First-principles data

PW91 predicts that an isolated sheet of tungsten selenide (WSe$_2$) (two monolayers stacked with a 180° twist, selenium above selenium) has an electron affinity of 3.5 eV.
hybrid DFT (HSE06) predicts that an isolated sheet of molybdenum sulfide (MoS$_2$) (parallel-stacked bilayer with S in the hollow position) (remark: doubtful) has an electron affinity of 4.0 eV.
hybrid DFT (HSE06) gives an isolated sheet of cadmium bromide (CdBr$_2$) an electron affinity of 3.5 eV.
PBE+D3(BJ) gives a sheet of PtSe2 (two layers, turned 180°, Se over a deeper Se) (remark: doubtful) an electron affinity of 4.5 eV.
rVV10 predicts that an isolated sheet of C (parallel bilayer, C-on-C stacking) has an electron affinity of 4.3 eV.
r2SCAN+rVV10 predicts that an isolated sheet of indium selenide (InSe) (parallel bilayer, Se-on-Se stacking) has an electron affinity of 4.4 eV.
DFT (LDA) gives an isolated sheet of BSb an electron affinity of 4.3 eV.
DFT (LDA) gives an isolated sheet of molybdenum telluride (MoTe$_2$) (two monolayers stacked with a 180° twist, tellurium above tellurium) an electron affinity of 4.0 eV.